PET-OMAD-S (machine-learned potential) gives Ba2TiNbO6 [Fm-3m] (external pressure of 8 GPa) a volume of 13 Å³/atom.
DFT (PBE) gives La5Ni6Ga11 [Cmmm] a volume of 19 Å³/atom.
PET-OMat-S (machine-learned potential) gives ordered Mg0.5Cd0.5S0.25Te0.75 [Pmm2] a lowest optical phonon at the zone centre (negative if imaginary) of 34.33 cm⁻¹.
SevenNet-0 (machine-learned potential) predicts that In6P5As [P3m1] has a lowest optical phonon at the zone centre (negative if imaginary) of 32.76 cm⁻¹.
PBE0@PBE predicts that a two-dimensional (2D) nanosheet of ordered BiPSe0.5TeS1.5 has a computed smallest direct gap of 2.207 eV.
DFT (r2SCAN) gives Sr2ZrSnO6 [P4/mbm] (remark: doubtful) a hole mass (harmonic mean over directions) of 2.216 m_e.
DFT (PBEsol) predicts that Ge3C [P3m1] ((10-10)-plane biaxial strain: +1.2%) has a computed band gap of 0.0 eV.
PET-OMat-S (machine-learned potential) gives Ge5C3 [P-43m] a bulk modulus of 125 GPa.
DFT (PBE) gives SnSiO4 [P21] a volume of 17 Å³/atom.
PBE+D3(BJ) gives AlB2As3 [P-6m2] a lattice constant a of 3.387 Å, a lattice constant c of 21.18 Å, a density of 4.314 g/cm³, a mean distance to the nearest neighbour of 2.095 Å, a shortest distance from As to its first shell of neighbours of 1.955 Å and a longest distance from As to its first shell of neighbours of 2.497 Å.
rev-vdW-DF2 gives TaMoS2Se2 [P3m1] ((0001)-plane biaxial strain: +3%) a volume of 21 Å³/atom.
DFT (PBE) predicts that ordered Si1.5Ge0.5C [P3m1] has a volume of 13 Å³/atom.
DFT (PBE) gives ordered In0.6Sc0.4N [R-3m] a volume of 12 Å³/atom.
PET-OMat-S (machine-learned potential) predicts that a two-dimensional (2D) nanosheet of IrAsI (biaxial strain ε_∥ = +1.5%) has an energy relative to the unstrained cell of 4.297 meV/atom and a mean in-plane stress, positive in tension of 1.016 N/m.
WC predicts that 4H-silicon carbide [P63mc] (P63mc (form 1) before relaxation) has a computed smallest direct gap of 3.264 eV. As measured, SiC (3C, F-43m) has a smallest direct gap of 6.0 eV (298 K).
RPBE predicts that thenardite (Na2SO4) [Fddd] (+4.5% biaxial strain in the (001) plane) has a mean electron mass of 0.54 m_e.